Task: estimate the PET-OMAD-S (machine-learned potential) result for BaIn2 [P4/nmm] (under uniaxial strain of -1.5% in the [110] direction) (remark: without LO-TO splitting).
Answer: highest optical phonon frequency at Γ 127 cm⁻¹

Q: What does RPBE give for TlLiI2 [P4/mmm] (remark: without LO-TO splitting)?
A: The highest optical phonon frequency at Γ is 123 cm⁻¹.